According to r2SCAN, Ti₃N₂(112̄0) surface in R3̄c has a surface energy σ of 2.7 J m⁻².
At the r2SCAN+rVV10 level, AgCuZnGeTe₄(110) surface in I4̄ shows a surface energy σ of 0.5 J m⁻².
At the r2SCAN+rVV10 level, In₅Te₃(021) surface in Cmcm shows a surface energy σ of 0.4 J m⁻².
According to r2SCAN, Ti₄TaN₄(001) surface in I4/m has a surface energy σ of 1.6 J m⁻².